Relaxed structures from a DFT study of these cases:
- an O vacancy with added H near the interface of HfO2/SiO2 on Si(001) (model 2)
- an O vacancy near the interface of HfO2/SiO2 on Si(001) (model 2)

They can include metastable forms and reference structures, such as a clean host or a free molecule. Learned potentials proposed many of the starting structures, and made any amorphous part.

A periodic cell (H5Hf33O129Si122, charge +1), relaxed in HSE06:
289
Lattice="10.8885 0 0 0 10.8885 0 -0.2638 -0.329 39.0348" pbc="T T T"
O 7.972 8.01 0.236
O 2.753 8.108 0.3
O 2.688 2.612 0.393
Si 1.669 6.929 0.62
Si 9.04 9.202 0.584
Si 7.381 1.657 0.663
Si 6.85 6.911 0.692
Si 1.595 1.461 0.754
Si 8.99 3.47 0.755
Si 3.769 3.746 0.829
Si 3.86 9.227 0.765
Si 10.795 8.056 1.761
Si 5.489 2.555 1.879
Si 8.041 5.273 1.931
Si 10.792 2.568 1.984
Si 2.639 5.349 2.095
Si 5.386 8.069 2.101
Si 2.689 10.766 2.063
Si 8.116 10.791 2.067
Si 9.479 6.674 3.221
Si 4.113 1.243 3.333
Si 6.713 3.954 3.345
Si 1.235 9.378 3.283
Si 9.539 1.186 3.412
Si 1.225 3.981 3.367
Si 4.041 6.669 3.426
Si 6.716 9.471 3.419
Si 8.134 8.044 4.646
Si 2.686 2.617 4.652
Si 8.12 2.595 4.68
Si 5.386 5.293 4.748
Si 10.781 5.356 4.701
Si 2.623 8.053 4.68
Si -0.025 10.717 4.749
Si 5.368 10.794 4.784
Si 1.349 1.236 6.036
Si 6.769 6.688 6.036
Si 6.763 1.267 6.081
Si 4.009 3.955 6.087
Si 9.448 3.971 6.059
Si 1.285 6.696 6.055
Si 3.98 9.404 6.071
Si 9.466 9.381 6.075
Si -0.035 2.601 7.377
Si 5.403 2.618 7.44
Si 2.65 5.342 7.417
Si 8.101 5.336 7.42
Si 5.378 8.036 7.39
Si 10.832 8.04 7.436
Si 2.658 10.776 7.441
Si 8.106 10.77 7.418
Si 4.043 1.241 8.771
Si 9.482 1.258 8.752
Si 1.301 3.968 8.762
Si 6.756 3.994 8.806
Si 4.021 6.696 8.787
Si 9.463 6.683 8.781
Si 1.29 9.416 8.799
Si 6.735 9.394 8.756
Si 2.694 2.626 10.1
Si 8.167 2.645 10.137
Si 10.812 5.312 10.122
Si 8.101 8.048 10.128
Si 5.391 10.758 10.112
Si 10.782 10.763 10.132
Si 5.381 5.343 10.162
Si 2.669 8.069 10.158
Si 6.792 1.238 11.405
Si 1.291 1.269 11.39
Si 4.05 3.95 11.514
Si 1.262 6.678 11.463
Si 6.759 6.704 11.517
Si 4.043 9.437 11.519
Si 9.414 9.412 11.526
Si 9.508 4.001 11.577
Si 2.613 -0.043 12.765
Si 5.487 2.555 12.798
Si 2.638 5.338 12.803
Si 10.782 8.019 12.846
Si 8.058 -0.067 12.867
Si 0.046 2.594 12.856
Si 8.08 5.344 12.939
Si 5.442 8.094 12.881
Si 4 1.301 14.107
Si 4.035 6.679 14.113
Si 1.275 9.443 14.089
Si 9.52 1.258 14.163
Si 1.452 3.909 14.281
Si 6.773 3.882 14.283
Si 9.359 6.803 14.344
Si 6.674 9.546 14.322
Si 10.514 4.983 15.252
Si 2.797 8.221 15.34
Si 4.997 4.964 15.351
Si 3.459 3.161 15.466
Si 10.67 10.591 15.467
Si 8.423 2.737 15.604
Si 4.87 10.566 15.556
Si 8.283 8.536 15.694
O 3.857 9.323 15.926
O 9.504 3.95 15.988
O 9.545 9.517 16.023
H 0.515 5.403 16.621
O 1.956 7.484 16.556
H 0.439 0.309 16.656
H 5.286 5.321 16.768
O 5.058 0.429 16.991
O 8.071 1.951 16.978
O 3.831 2.756 17.03
O 7.545 8.331 17.145
Si 1.152 6.491 17.49
Si 4.652 1.69 17.936
O 10.751 7.153 18.151
O 2.093 5.565 18.41
Si 7.604 1.447 18.458
O 7.549 10.696 18.474
O 6.087 2.06 18.62
Si 7.53 9.084 18.592
O 3.832 7.353 18.965
O 3.571 1.46 19.14
O 4.053 9.902 19.293
O 6.243 8.514 19.424
O 8.844 8.56 19.387
O 8.647 1.979 19.561
Si 3.038 6.103 19.637
Si 10.262 7.8 19.576
Si 4.661 8.491 19.773
Si 3.583 0.255 20.192
O 4.161 5.109 20.183
O 0.56 8.652 20.175
O 10.448 3.753 20.547
O 9.882 6.527 20.552
Si 9.637 2.354 20.825
O 6.753 5.712 20.773
O 1.967 6.459 20.818
O 2.175 10.71 20.905
O 10.715 1.107 21.009
Si 5.367 5.048 21.274
O 4.14 8.306 21.308
O 4.563 0.566 21.417
O 5.496 3.498 21.662
Hf 8.217 6.61 21.734
Hf 1.916 8.419 21.669
O 6.954 10.384 21.735
Hf 0.228 5.173 21.832
Si 0.995 0.474 21.916
O 8.746 2.402 22.181
O 9.054 8.573 22.254
Si 5.629 0.106 22.5
O 6.771 7.864 22.619
O 0.648 9.922 22.637
Si 7.642 9.264 22.69
O 9.195 5.359 22.823
O 5.023 5.703 22.767
O 1.654 1.478 22.947
O 0.544 7.275 22.927
O -0.006 3.613 23.028
O 2.007 4.956 23.107
O 6.005 1.381 23.444
O 2.881 8.092 23.457
Hf 5.389 3.44 23.604
Hf 4.887 7.662 23.635
O 5.278 9.851 23.611
Hf 9.114 3.286 23.925
Hf 10.374 8.786 24.027
Hf 1.603 3.119 24.116
O 7.995 9.932 24.117
O 7.179 3.919 24.244
O 3.66 2.76 24.313
Hf 1.941 6.495 24.451
O 8.943 7.658 24.946
Hf 6.677 0.367 25.237
O -0.137 2.368 25.205
O 3.787 6.524 25.182
O 8.261 1.812 25.255
O 0.613 5.17 25.323
O 6.121 7.47 25.271
O 0.03 10.191 25.407
O 0.646 7.77 25.572
O 5.205 4.352 25.838
O 9.068 4.44 25.893
O 5.809 1.951 26.094
O 2.035 3.315 26.129
Hf 9.957 6.29 26.116
Hf 9.801 0.79 26.293
Hf 3.911 2.732 26.423
Hf 7.153 3.579 26.383
Hf 7.505 8.526 26.401
O 5.695 10.019 26.429
O 8.205 10.455 26.545
Hf 5.157 6.267 26.766
Hf 0.215 3.664 27.021
O 3.086 8.781 27.214
Hf 1.189 9.385 27.165
O 3.35 0.967 27.272
O 6.826 5.204 27.519
O 8.971 7.533 27.452
O 9.73 2.285 27.679
O 10.686 5.496 27.847
O 6.285 7.75 27.813
O 0.068 0.026 27.875
Hf 4.478 10.11 28.131
O 7.213 2.769 28.286
O 3.87 3.495 28.322
O 3.822 6.19 28.259
O 1.113 2.687 28.524
O 0.74 7.955 28.456
O 6.454 10.106 29.064
Hf 2.904 1.89 29.189
O 2.305 9.991 29.202
Hf 9.91 7.09 29.291
Hf 2.712 7.708 29.285
O 4.601 0.815 29.441
Hf 10.515 1.348 29.453
Hf 7.16 4.466 29.515
Hf 6.6 1.25 29.579
O 4.463 8.593 29.625
O 8.612 0.747 29.654
O 8.867 5.414 29.744
Hf 6.415 8.123 29.851
Hf 4.132 4.781 30.02
O 5.939 6.016 29.978
O 8.548 8.408 30.058
O 5.646 3.182 30.262
O 1.514 1.228 30.494
O 2.719 6.038 30.538
O 2.893 3.27 30.811
O 10.499 10.473 30.813
O 10.497 2.821 31.033
O -0.169 6.406 30.994
O 1.794 8.209 31.097
Hf 1.629 10.176 31.204
Hf 8.52 10.304 31.267
O 7.844 3.775 31.356
O 7.002 1.086 31.515
Hf 9.694 4.687 31.57
O 6.79 9.15 31.672
Hf 1.38 2.71 32.027
O 4.956 4.75 32.136
O 3.369 10.365 32.083
Hf 6.135 2.866 32.321
Hf 1.538 6.51 32.264
O 0.79 4.562 32.484
O 5.351 7.433 32.645
O 1.142 0.748 32.932
O 4.664 1.621 32.852
Si 6.182 8.737 33.134
Si 4.735 6.005 33.176
O 8.848 10.342 33.237
Si 4.193 0.148 33.282
O 9.012 5.343 33.285
O 3.166 6.21 33.371
O 0.572 7.586 33.606
O 5.331 9.97 33.737
O 6.538 3.312 34.192
O 7.394 8.439 34.175
Si 1.689 0.935 34.447
O 1.604 2.628 34.403
O 5.604 5.751 34.501
O 3.176 0.362 34.569
Si 8.544 9.536 34.61
Si 9.247 5.133 34.855
O 10.208 3.816 35.025
Si 0.028 7.64 35.106
Si 6.394 4.535 35.212
O 9.909 8.904 35.229
Si 0.817 3.575 35.549
O 10.022 6.363 35.527
O 0.786 0.409 35.665
O 7.88 4.958 35.684
O 1.64 4.912 35.797
O 7.913 10.399 35.849
O 1.321 7.547 36.12
O 5.501 4.276 36.534
Si 1.938 6.186 36.767
O 0.752 2.674 36.887
Si 0.255 1.137 37.021
O 3.555 6.201 36.957
O 9.546 1.084 37.117
Si 8.365 -0.009 37.317
Si 4.702 5.216 37.568
O 7.149 0.701 38.15
O 1.17 5.919 38.188
O 9.002 9.664 38.207
O 0.877 0.484 38.356
H 9.104 3.527 38.406
O 5.772 6.096 38.407
O 3.965 4.156 38.515
H 4.222 9.491 38.591

A periodic cell (H5Hf33O129Si122, charge +1), relaxed in HSE06:
289
Lattice="10.8885 0 0 0 10.8885 0 -0.2638 -0.329 39.0348" pbc="T T T"
O 7.986 8.025 0.246
O 2.77 8.123 0.311
O 2.704 2.628 0.402
Si 1.684 6.945 0.627
Si 9.054 9.218 0.589
Si 7.398 1.673 0.668
Si 6.862 6.926 0.697
Si 1.609 1.477 0.759
Si 9.007 3.486 0.761
Si 3.785 3.763 0.837
Si 3.876 9.243 0.773
Si 10.81 8.074 1.768
Si 5.506 2.572 1.886
Si 8.056 5.289 1.937
Si 10.808 2.584 1.992
Si 2.654 5.366 2.104
Si 5.401 8.084 2.11
Si 2.704 10.783 2.07
Si 8.132 10.808 2.075
Si 9.495 6.691 3.226
Si 4.13 1.258 3.34
Si 1.251 9.394 3.291
Si 9.556 1.202 3.421
Si 1.241 3.997 3.376
Si 6.731 3.969 3.354
Si 4.058 6.685 3.436
Si 6.733 9.488 3.427
Si 2.705 2.632 4.66
Si 8.138 2.612 4.691
Si 10.797 5.374 4.708
Si 2.64 8.069 4.69
Si 8.151 8.06 4.653
Si 5.404 5.308 4.758
Si -0.007 10.734 4.758
Si 5.384 10.81 4.792
Si 1.369 1.252 6.046
Si 6.787 6.705 6.045
Si 6.779 1.281 6.09
Si 4.029 3.968 6.097
Si 9.467 3.992 6.07
Si 1.303 6.709 6.066
Si 3.996 9.42 6.082
Si 9.484 9.397 6.083
Si -0.01 2.623 7.383
Si 2.67 5.355 7.427
Si 8.117 5.355 7.434
Si -0.039 8.056 7.445
Si 5.394 8.051 7.4
Si 8.124 10.784 7.426
Si 5.422 2.631 7.452
Si 2.677 10.793 7.455
Si 9.501 1.281 8.749
Si 4.064 1.255 8.788
Si 1.33 3.98 8.778
Si 6.773 4.009 8.82
Si 4.041 6.706 8.798
Si 9.483 6.702 8.794
Si 1.306 9.43 8.81
Si 6.75 9.409 8.767
Si 2.722 2.638 10.127
Si 8.193 2.663 10.142
Si -0.051 5.328 10.129
Si 8.116 8.065 10.141
Si 5.412 10.773 10.131
Si 10.803 10.796 10.13
Si 5.393 5.349 10.182
Si 2.688 8.078 10.166
Si 1.311 1.28 11.41
Si 6.814 1.267 11.414
Si 1.283 6.688 11.476
Si 6.777 6.712 11.529
Si 4.059 9.443 11.529
Si 9.413 9.467 11.517
Si 4.069 3.961 11.559
Si 9.547 4.006 11.582
Si 2.627 -0.045 12.781
Si 5.532 2.566 12.839
Si 2.65 5.355 12.847
Si -0.084 8.084 12.806
Si 8.07 -0.025 12.893
Si 0.074 2.608 12.88
Si 8.097 5.319 12.936
Si 5.451 8.094 12.891
Si 4.034 1.279 14.114
Si 4.06 6.682 14.146
Si 1.294 9.441 14.119
Si 9.553 1.288 14.197
Si 9.261 6.938 14.201
Si 1.498 3.876 14.317
Si 6.834 3.891 14.343
Si 6.658 9.572 14.317
H 10.328 6.168 15.111
Si 5.032 4.961 15.376
Si 2.769 8.165 15.39
Si 3.513 3.139 15.458
Si 10.686 10.597 15.488
Si 4.842 10.526 15.573
Si 8.506 2.768 15.679
Si 8.267 8.585 15.681
Si 0.025 4.824 15.831
O 3.825 9.291 15.959
O 9.542 9.537 16.034
O 9.589 3.951 16.166
O 1.894 7.371 16.53
H 0.455 0.303 16.683
H 5.298 5.315 16.797
O 5.062 0.398 16.992
O 8.094 1.917 16.998
O 3.856 2.738 17.028
O 7.538 8.306 17.117
Si 1.041 6.283 17.379
Si 4.657 1.661 17.936
O 10.711 7.041 18.124
O 2.052 5.451 18.351
Si 7.603 1.395 18.469
O 7.541 10.644 18.475
O 6.092 2.02 18.621
Si 7.506 9.03 18.584
O 3.789 7.277 18.875
O 3.56 1.416 19.117
O 4.013 9.846 19.238
O 6.197 8.457 19.375
O 8.805 8.47 19.381
Si 10.242 7.716 19.531
O 8.638 1.913 19.581
Si 2.994 6.025 19.556
Si 4.604 8.419 19.693
O 4.142 5.065 20.136
O 0.526 8.59 20.134
Si 3.574 0.199 20.158
O 10.426 3.695 20.534
O 9.862 6.474 20.549
Si 9.627 2.296 20.84
O 6.737 5.64 20.764
O 1.927 6.375 20.753
O 2.166 10.659 20.873
O 10.709 1.054 21.02
Si 5.336 4.98 21.238
O 4.066 8.214 21.216
O 4.571 0.518 21.363
O 5.467 3.426 21.629
Hf 1.905 8.335 21.6
Hf 8.194 6.555 21.717
Hf 0.218 5.12 21.807
O 6.924 10.329 21.802
Si 1.002 0.412 21.904
O 8.735 2.345 22.196
O 9.011 8.558 22.326
Si 5.548 0.014 22.515
O 6.723 7.774 22.586
O 0.66 9.85 22.607
O 4.987 5.609 22.746
Si 7.564 9.18 22.745
O 9.166 5.298 22.806
O 1.657 1.408 22.947
O 0.517 7.187 22.893
O -0.013 3.557 23.005
O 2.002 4.887 23.086
O 2.834 7.981 23.393
O 5.907 1.274 23.496
O 5.071 9.701 23.487
Hf 5.359 3.419 23.573
Hf 4.844 7.604 23.613
Hf 9.107 3.271 23.919
Hf 10.427 8.707 23.992
Hf 1.591 3.06 24.1
O 7.151 3.859 24.226
O 7.727 9.783 24.232
O 3.651 2.737 24.319
Hf 1.929 6.421 24.43
O 8.958 7.633 24.916
O -0.14 2.344 25.199
O 3.755 6.503 25.19
O 6.093 7.445 25.246
Hf 6.68 0.418 25.302
O 8.265 1.804 25.264
O 0.563 5.135 25.291
O 0.004 10.149 25.379
O 0.663 7.728 25.556
O 5.196 4.37 25.828
O 9.038 4.432 25.884
O 2.023 3.329 26.111
Hf 9.94 6.273 26.109
O 5.799 1.978 26.161
Hf 9.814 0.771 26.294
Hf 7.505 8.538 26.32
Hf 3.9 2.763 26.428
Hf 7.133 3.603 26.384
O 5.669 10.041 26.423
O 8.213 10.461 26.567
Hf 5.148 6.286 26.765
Hf 0.209 3.656 27.013
Hf 1.178 9.357 27.131
O 3.079 8.812 27.202
O 3.346 1.002 27.288
O 8.972 7.548 27.423
O 6.81 5.221 27.52
O 9.741 2.269 27.675
O 10.679 5.488 27.834
O 6.296 7.776 27.774
O 0.092 0.016 27.86
Hf 4.466 10.141 28.133
O 7.236 2.798 28.291
O 3.865 3.537 28.323
O 3.817 6.223 28.266
O 0.748 7.95 28.448
O 1.119 2.696 28.519
O 6.454 10.139 29.051
Hf 2.917 1.927 29.2
O 2.32 9.989 29.224
Hf 9.908 7.104 29.272
Hf 2.715 7.739 29.296
Hf 10.529 1.35 29.448
O 4.605 0.842 29.451
Hf 7.16 4.489 29.515
Hf 6.608 1.274 29.576
O 4.479 8.612 29.611
O 8.62 0.762 29.657
O 8.867 5.434 29.737
Hf 6.436 8.154 29.804
Hf 4.138 4.819 30.021
O 5.944 6.049 29.971
O 8.565 8.436 30.037
O 5.645 3.209 30.259
O 1.527 1.246 30.496
O 2.728 6.068 30.551
O 2.892 3.306 30.816
O 10.508 10.492 30.814
O 10.503 2.836 31.021
O -0.165 6.419 30.98
O 1.789 8.226 31.111
Hf 1.64 10.193 31.209
Hf 8.527 10.32 31.265
O 7.845 3.795 31.355
O 7.003 1.106 31.512
Hf 9.698 4.703 31.561
O 6.804 9.146 31.66
Hf 1.382 2.729 32.025
O 4.965 4.781 32.136
O 3.379 10.375 32.09
Hf 6.135 2.89 32.317
Hf 1.535 6.524 32.267
O 0.783 4.576 32.486
O 5.329 7.464 32.674
O 4.657 1.651 32.84
O 1.154 0.769 32.937
Si 6.188 8.759 33.127
Si 4.729 6.026 33.185
O 8.853 10.36 33.237
Si 4.205 0.174 33.278
O 9.022 5.355 33.282
O 3.157 6.212 33.38
O 0.571 7.6 33.611
O 5.361 10.012 33.725
O 6.535 3.326 34.192
O 7.399 8.457 34.173
Si 1.705 0.956 34.45
O 1.614 2.648 34.41
O 5.599 5.764 34.51
O 3.193 0.385 34.57
Si 8.548 9.553 34.609
Si 9.253 5.148 34.853
O 10.214 3.832 35.032
Si 0.029 7.654 35.11
Si 6.396 4.549 35.212
O 9.912 8.921 35.233
O 10.023 6.377 35.531
Si 0.824 3.592 35.553
O 0.805 0.426 35.67
O 7.883 4.971 35.679
O 1.645 4.929 35.806
O 7.92 10.414 35.853
O 1.322 7.563 36.127
O 5.511 4.292 36.542
Si 1.945 6.204 36.771
O 0.76 2.692 36.893
Si 0.27 1.152 37.023
O 3.563 6.218 36.964
O 9.56 1.095 37.12
Si 8.378 0.004 37.319
Si 4.711 5.234 37.572
O 7.164 0.716 38.157
O 1.181 5.937 38.197
O 9.013 9.678 38.212
O 0.891 0.502 38.362
H 9.124 3.543 38.414
O 5.781 6.116 38.413
O 3.978 4.177 38.526
H 4.24 9.506 38.6

A periodic cell (H5Hf33O129Si122, net moment 1 μB), relaxed in HSE06:
289
Lattice="10.8885 0 0 0 10.8885 0 -0.2638 -0.329 39.0348" pbc="T T T"
O 8.015 8.038 0.243
O 2.804 8.137 0.312
O 2.738 2.642 0.396
Si 1.716 6.963 0.642
Si 9.084 9.229 0.595
Si 7.429 1.686 0.68
Si 6.89 6.94 0.7
Si 1.642 1.495 0.768
Si 9.04 3.499 0.772
Si 3.814 3.778 0.845
Si 3.908 9.257 0.785
Si 10.843 8.091 1.78
Si 5.538 2.59 1.895
Si 8.088 5.306 1.943
Si 10.846 2.602 2.003
Si 2.689 5.381 2.114
Si 5.436 8.099 2.118
Si 2.738 10.801 2.078
Si 8.17 10.822 2.082
Si 9.529 6.706 3.238
Si 1.288 9.411 3.303
Si 9.598 1.216 3.429
Si 4.166 1.275 3.35
Si 1.279 4.014 3.389
Si 6.767 3.986 3.363
Si 4.095 6.7 3.447
Si 6.772 9.502 3.437
Si 8.182 2.63 4.696
Si 2.744 2.651 4.675
Si 10.838 5.393 4.72
Si 2.68 8.087 4.701
Si 8.191 8.077 4.668
Si 5.444 5.327 4.771
Si 0.033 10.751 4.772
Si 5.427 10.83 4.801
Si 1.411 1.268 6.061
Si 6.832 1.298 6.097
Si 4.07 3.988 6.112
Si 9.508 4.01 6.08
Si 1.344 6.729 6.079
Si 6.828 6.723 6.062
Si 4.042 9.438 6.091
Si 9.527 9.412 6.101
Si 0.025 2.638 7.395
Si 2.713 5.379 7.443
Si 8.169 5.38 7.449
Si 5.439 8.074 7.417
Si 8.17 10.801 7.445
Si 5.483 2.656 7.454
Si 0.007 8.074 7.466
Si 2.728 10.811 7.465
Si 4.134 1.272 8.779
Si 9.546 1.294 8.775
Si 1.358 4.003 8.781
Si 6.83 4.032 8.831
Si 4.087 6.732 8.816
Si 9.527 6.727 8.825
Si 1.359 9.448 8.825
Si 6.802 9.424 8.791
Si 2.79 2.668 10.085
Si 5.467 10.793 10.149
Si -0.03 -0.081 10.153
Si 8.239 2.683 10.166
Si -0.018 5.339 10.157
Si 5.466 5.391 10.188
Si 2.731 8.099 10.192
Si 8.166 8.094 10.185
Si 1.414 1.303 11.372
Si 6.868 1.279 11.445
Si 4.117 3.998 11.513
Si 1.321 6.706 11.496
Si 9.577 4.018 11.623
Si 6.841 6.726 11.582
Si 4.117 9.464 11.552
Si 9.489 9.482 11.57
Si 2.678 -0.02 12.791
Si 0.217 2.648 12.828
Si 5.521 2.588 12.803
Si 2.713 5.365 12.827
Si 8.162 0.031 12.943
Si -0.072 8.034 12.869
Si 5.51 8.131 12.929
Si 8.159 5.353 13.014
Si 4.051 1.343 14.132
Si 1.343 9.432 14.092
Si 9.788 1.297 14.172
Si 4.061 6.734 14.155
Si 6.742 3.934 14.304
Si 1.508 3.987 14.335
Si 6.768 9.59 14.349
Si 9.472 6.764 14.405
O 9.357 2.525 15.187
Si 5 5.016 15.376
Si 2.832 8.256 15.416
Si 3.481 3.202 15.497
Si 0.068 5.342 15.527
Si 10.769 10.552 15.505
Si 4.941 10.602 15.555
Si 8.367 8.519 15.695
O 3.938 9.357 15.906
Si 8.095 3.045 16.047
O 9.598 9.53 16.07
H 0.548 0.254 16.696
O 2.04 7.666 16.719
H 5.359 5.355 16.783
H 8.478 4.202 16.897
O 5.053 0.45 17.009
O 7.745 1.791 17.029
O 3.824 2.78 17.076
O 7.579 8.294 17.131
Si 1.087 6.46 17.257
Si 4.57 1.661 17.973
O 10.723 7.126 18.074
O 2 5.516 18.264
Si 7.44 1.324 18.553
Si 7.478 8.967 18.603
O 7.453 10.578 18.594
O 5.943 1.948 18.82
O 3.777 7.254 18.912
O 3.42 1.354 19.098
O 4.039 9.814 19.285
O 6.185 8.359 19.4
O 8.752 8.393 19.445
Si 2.931 5.998 19.503
Si 10.233 7.696 19.497
O 8.555 1.885 19.578
Si 4.601 8.373 19.73
O 4.054 5.007 20.106
Si 3.53 0.168 20.16
O 0.474 8.585 20.16
O 10.389 3.632 20.532
O 9.862 6.423 20.489
O 6.657 5.623 20.713
O 1.88 6.348 20.727
Si 9.575 2.238 20.815
O 2.133 10.594 20.885
O 10.656 0.992 20.981
Si 5.263 4.95 21.191
O 4.057 8.171 21.258
O 4.504 0.533 21.376
O 5.421 3.404 21.606
Hf 8.142 6.562 21.598
Hf 1.87 8.302 21.581
Hf 0.162 5.099 21.753
O 6.869 10.323 21.803
Si 0.95 0.371 21.878
O 8.714 2.284 22.195
O 8.961 8.551 22.315
Si 5.494 0.015 22.512
O 6.678 7.753 22.548
O 0.614 9.823 22.607
O 9.076 5.295 22.709
O 4.926 5.579 22.712
Si 7.507 9.16 22.732
O 1.585 1.4 22.906
O 0.47 7.154 22.876
O -0.076 3.593 23.024
O 1.969 4.859 23.07
O 2.776 7.973 23.394
O 5.859 1.27 23.499
Hf 5.299 3.441 23.545
O 5.02 9.695 23.481
Hf 4.79 7.597 23.568
Hf 9.044 3.252 23.891
Hf 10.372 8.674 23.947
Hf 1.541 3.038 24.073
O 7.097 3.844 24.21
O 7.663 9.752 24.228
O 3.609 2.721 24.302
Hf 1.887 6.389 24.402
O 8.911 7.602 24.9
O 10.702 2.323 25.179
O 3.712 6.485 25.166
O 6.042 7.441 25.217
Hf 6.625 0.407 25.294
O 8.216 1.794 25.256
O 0.531 5.125 25.298
O -0.068 10.125 25.337
O 0.619 7.712 25.541
O 5.154 4.361 25.81
O 8.996 4.416 25.865
O 1.977 3.299 26.088
Hf 9.897 6.252 26.098
O 5.76 1.963 26.185
Hf 9.771 0.755 26.272
Hf 7.475 8.524 26.282
Hf 3.86 2.761 26.411
Hf 7.09 3.59 26.365
O 5.614 10.036 26.416
O 8.166 10.45 26.552
Hf 5.112 6.285 26.736
Hf 0.174 3.638 26.997
Hf 1.105 9.305 27.044
O 3.014 8.847 27.19
O 3.316 1.012 27.294
O 8.957 7.555 27.405
O 6.77 5.212 27.499
O 9.722 2.242 27.661
O 6.285 7.765 27.748
O 0.074 -0.018 27.822
O 10.636 5.47 27.826
Hf 4.425 10.159 28.132
O 3.785 6.245 28.243
O 7.231 2.802 28.281
O 3.829 3.552 28.304
O 0.726 7.953 28.437
O 1.095 2.683 28.505
O 6.431 10.147 29.034
Hf 2.902 1.938 29.197
Hf 9.888 7.108 29.257
Hf 2.685 7.769 29.289
O 2.353 10.005 29.283
O 4.596 0.862 29.443
Hf 10.526 1.327 29.428
Hf 7.136 4.496 29.494
O 8.611 0.753 29.643
Hf 6.6 1.277 29.559
O 4.472 8.606 29.583
O 8.832 5.452 29.733
Hf 6.426 8.166 29.77
O 5.921 6.058 29.95
Hf 4.117 4.839 29.996
O 8.558 8.449 30.02
O 5.623 3.223 30.239
O 1.516 1.253 30.497
O 2.716 6.089 30.539
O 2.871 3.325 30.805
O 10.502 10.497 30.809
O 10.488 2.834 31.003
O -0.176 6.413 30.958
O 1.754 8.231 31.108
Hf 1.642 10.199 31.221
O 7.826 3.798 31.337
Hf 8.519 10.324 31.258
O 6.993 1.114 31.496
Hf 9.681 4.701 31.541
O 6.799 9.144 31.646
Hf 1.365 2.735 32.014
O 4.956 4.795 32.121
O 3.377 10.354 32.113
Hf 6.118 2.905 32.297
Hf 1.518 6.524 32.255
O 0.764 4.579 32.474
O 5.312 7.481 32.68
O 4.644 1.656 32.813
O 1.162 0.786 32.943
Si 6.188 8.769 33.12
Si 4.718 6.036 33.175
O 8.844 10.371 33.232
Si 4.209 0.182 33.277
O 9.018 5.35 33.269
O 3.144 6.213 33.365
O 0.566 7.599 33.605
O 5.379 10.033 33.721
O 6.515 3.332 34.176
O 7.399 8.465 34.166
O 1.622 2.668 34.412
Si 1.719 0.979 34.455
O 5.59 5.769 34.496
O 3.208 0.409 34.575
Si 8.547 9.563 34.607
Si 9.252 5.151 34.842
O 10.221 3.843 35.029
Si 0.028 7.659 35.106
Si 6.388 4.555 35.201
O 9.916 8.93 35.221
O 10.013 6.387 35.52
Si 0.83 3.607 35.558
O 0.825 0.441 35.676
O 7.879 4.97 35.659
O 1.647 4.946 35.812
O 7.928 10.42 35.857
O 1.32 7.569 36.123
O 5.513 4.308 36.537
Si 1.955 6.219 36.779
O 0.767 2.708 36.895
Si 0.286 1.165 37.032
O 3.575 6.234 36.96
O 9.577 1.1 37.112
Si 8.395 0.01 37.325
Si 4.727 5.255 37.577
O 7.188 0.727 38.164
O 1.2 5.959 38.206
O 9.039 9.685 38.21
O 0.912 0.522 38.368
H 9.155 3.55 38.422
O 5.806 6.134 38.408
O 3.997 4.198 38.53
H 4.271 9.518 38.608
